Calculated properties

With DFT-r2SCAN, we obtain for Fe3Co5 (space group Cmmm) a 400–700 nm absorption cross section per volume of a sphere in water in the small-particle limit of 14 μm²/μm³ and a 700–1350 nm absorption cross section per volume of a sphere in water in the small-particle limit of 6.4 μm²/μm³.
With r²SCAN+rVV10, we obtain for Cs4AgBr3 (space group Cmmm) an electron effective mass m* of 0.70 m₀.
With DFT-r2SCAN, we obtain for Pa(SO4)2Br (space group P-3m1) a dNN(S–O) of 1.42 Å, a dNN(Pa–O) of 2.25 Å and a dNN(Pa–Br) of 2.93 Å.
With DFT-r2SCAN, we obtain for ZnSiAs2 (space group R3m) a number of 3d electrons per zinc atom in filled states of 10, a mean energy of the filled zinc 3d states measured from the Fermi level of -7.30 eV, a number of 3p electrons per silicon atom in filled states of 2.4, a number of 4s electrons per arsenic atom in filled states of 1.7, a mean energy of the filled arsenic 4s states measured from the Fermi level of -11.53 eV and a number of 4p electrons per arsenic atom in filled states of 4.0.